DFT results

| compound | symmetry | case | theory | γ_surf [J m-2] |
|---|---|---|---|---|
| tetragonal ZnSnBi₂(001) slab | I4̄2d | terminated by a half layer of Bi, with ZnSn beneath | r²SCAN+rVV10 | 0.63 |
| TlI-type SnS(010) slab | - | Sn-terminated, with S beneath | r²SCAN+rVV10 | 0.26 |
| La3ONSe2 | C2/m | (010) surface, ending in La3ONSe2 over La3ONSe2 | r2SCAN | 0.92 |
| BaSi6ON8 | Imm2 | (010) surface, ending in 2 N over N | r2SCAN | 2.31 |
| orthorhombic YCuS₂(011) slab | P2₁2₁2₁ | Cu-terminated, with S beneath | r2SCAN | 0.57 |
| orthorhombic Ba₄MnTaO₈(010) slab | Cmmm | Ba₂O₂-terminated, with MnTaO₄ beneath | r²SCAN+U | 0.50 |
| cubic FeBe₅(100) slab | F4̄3m | terminated by a half layer of Be, with 2 Be beneath | r2SCAN | 2.44 |
| monoclinic Sr₂Mg(BO₃)₂(112̄) slab | C2/m | terminated by 2 O, with Sr beneath | r2SCAN | 0.70 |
| marcasite-type FeSe2 | Pnnm | (101) surface, ending in Se over Fe | r2SCAN | 0.80 |
| tetragonal Nb₅Ge₃(101) slab | I4/mcm | terminated by a half layer of Ge, with Nb beneath | r2SCAN | 2.31 |
| monoclinic Zr₂TiTe₆(101̄) slab | C2/m | Te-terminated, with Zr beneath | r²SCAN+rVV10 | 0.40 |
| tetragonal YAgSb₂(102) slab | P4/nmm | AgSb-terminated, with Y beneath | r2SCAN | 0.70 |
| trigonal Sc₃AsP₂(101̄0) slab | P3̄m1 | terminated by Sc (out of ScP), with P (out of ScP) and ScAs beneath | r2SCAN | 1.71 |
| hexagonal Pr₂Co₂I(101̄0) slab | P6₃/mmc | terminated by a half layer of Pr, with Co₂I beneath | r²SCAN+rVV10 | 1.28 |
| tetragonal BaCu₅AgP₂(001) slab | P4/mmm | terminated by a half layer of Ba, with P beneath | r2SCAN | 0.64 |
| SrCaCrF7 | Pnma | (001) surface, ending in Ca over 2 F | r²SCAN+U | 0.79 |
| monoclinic Sr₃Fe₂WO₉(100) slab | C2/m | O-terminated, with O beneath | r²SCAN+U | 1.10 |
| rhombohedral Ba₂NiTeO₆(101̄4) slab | R3̄m | terminated by a half layer of Ba, with O beneath | r²SCAN+U | 1.11 |
| tetragonal Y₂Cu₂In(110) slab | P4/mbm | terminated by a half layer of In, with Y beneath | r2SCAN | 1.36 |
| B2 PdAl(111) slab | - | terminated by a half layer of Pd, with Al beneath | r2SCAN | 1.56 |
| orthorhombic RbCaBr₃(100) slab | Pnma | terminated by 2 Br, with Rb beneath | r²SCAN+rVV10 | 0.34 |
| monoclinic Y₂VO₅(110) slab | C2/c | O-terminated, with VO beneath | r²SCAN+U | 0.87 |
| NiC6N2H4Br2 | Pmc21 | (100) surface, ending in half a plane of Br over NiC6N2H4 | r²SCAN+rVV10 | 0.39 |
| inverse Heusler Fe₂CoGa(100) slab | - | terminated by a half layer of FeGa, with FeCo beneath | r2SCAN | 2.27 |